First-principles data

| formula | symmetry | case | method | result |
|---|---|---|---|---|
| Nb5CuAl4 | P4/mmm, #123 | -0.8% biaxial strain in the (110) plane | PBEsol | volume per atom 16.0 A^3/atom |
| GeO2 | C2/m, #12 | +1% uniaxial strain along [001], other dimensions held | HSE06 | average distance from each atom to its closest neighbor 1.729 Å; shortest bond length from O to its first coordination sphere 1.719 Å; first-shell O bond distance (max.) 1.747 Å |
| NbMoCo8Al2 | P3m1 | - | LDA | net magnetization 0.14 μ_B/atom |
| CsUAuSe3 | Cmcm, #63 | - | r2SCAN | computed energy band gap 0.58 eV |
| MgPb3S4 | C2/m | - | PET-OMat-S (machine-learned potential) | compression modulus 49 GPa |
| FeCo2Zn | Fm-3m, #225 | - | PBEsol | near-Fermi-level density of states (DOS, window half-width ≈ 0.2 eV) 0.727 states/eV per atom; Fermi-surface average of vF 2.538 10⁵ m/s; spin polarization P close to the Fermi level -45.20 %; G_VRH 84.14 GPa; isotropic Young's modulus in the Voigt–Reuss–Hill (VRH) scheme 222.2 GPa; stiffness matrix element C11 249.0 GPa |
| C2H6Zn | P21/c, #14 | at 2 GPa | HLE17 | electron effective mass 1.79 m0 |
| MoW6Al | R-3m | - | EAM (force field) | volume per atom 16.3 A^3/atom |
| Fe5GaIn2 | P4/mmm, #123 | at 20 GPa | r2SCAN | volume per atom 12.8 A^3/atom |
| ZrTi6C2N5 | Cm, #8 | -1% uniaxial strain along [010] | r2SCAN | computed energy band gap 0.00 eV |
| Sr4Ti4O11 | Amm2, #38 | - | r2SCAN | lattice constant a 7.856 Å; length of lattice vector b 7.851 Å; unit-cell parameter c 7.846 Å; density 4.926 g/cm3; average distance from each atom to its closest neighbor 2.092 Å |
| La4Y3AlO12 | P-1, #2 | -1.2% biaxial strain in the (100) plane | PBEsol | volume per atom 13.8 A^3/atom |
| PdPt2Sb2 | R-3m, #166 | +2% uniaxial strain along [11-20] | r2SCAN | unit-cell parameter c 21.23 Å; density 12.29 g/cm3; average distance from each atom to its closest neighbor 2.655 Å; shortest bond length from Sb to its first coordination sphere 2.623 Å; first-shell Sb bond distance (max.) 2.825 Å; mean transverse strain ε_trans -0.834 % |
| Mn2FeAl3 | P4/mmm, #123 | - | PBEsol | volume per atom 12.2 A^3/atom |
| Co2AgSb4 | R-3m, #166 | - | HSE06 | volume per atom 19.9 A^3/atom |
| In3B2N5 | C2/m, #12 | - | r2SCAN | density 6.071 g/cm3; average distance from each atom to its closest neighbor 1.844 Å; lattice constant a 12.62 Å; length of lattice vector b 3.011 Å; unit-cell parameter c 8.464 Å; ∠(a, c) of the conventional cell 132.1 degrees |